Calculated properties

[r2SCAN+rVV10] ZnF2(110) with one added ZnF2 unit, ligand transfer F* + Hhfac → hfac* + HF, which hands hfac to the added Zn atom (originally bonded to 5 F), 1.65 nm² surface cell: O-Zn separation at the saddle point (bond formed in the reaction) = 2.02 angstrom, H-F separation at the saddle point (bond formed in the reaction) = 1.28 angstrom, hydrogen-oxygen distance in the transition-state geometry, for the bond that breaks = 1.08 angstrom, fluorine-zinc distance in the transition-state geometry, for the bond that breaks = 2.47 angstrom, lower bound on the imaginary frequency of the first-order saddle point = 99 1/cm